{"formula": "TiPt2Al7", "sg": "I4/mmm", "xc": "r2SCAN meta-GGA", "magnetic moment [μB/atom]": 0.00}
{"formula": "CsNi4H2Se2", "sg": "Cmmm", "xc": "DFT (PBE)", "magnetic moment [μB/atom]": 0.00}